Simulation summary

When Mg2AuZn3 (Fmmm) is calculated with DFT-r2SCAN, the number of 5d electrons per gold atom in filled states is 9.8, the band center ε_5d − EF of occupied Au states is -5.19 eV, the number of 3d electrons per zinc atom in filled states is 10 and the band center ε_3d − EF of occupied Zn states is -7.73 eV.